First-principles data

Calculations on hydroxylated monoclinic ZrO2(001), with 7.5 bridging OH per nm², after replacing 5.6 OH per nm² by F (1.07 nm² cell) with r2SCAN+rVV10 yield a highest occupied level of the slab's upper half (relative to vacuum) of -7.96 eV and a lowest unoccupied level of the slab's upper half (relative to vacuum) of -3.53 eV.